Crystal & Space group & Theory & Largest spin moment on one atom [μB] \\
\hline
orthorhombic HfTiV$_2$O$_8$ & C222, No. 21 & vdW-DF-cx & 0.927 \\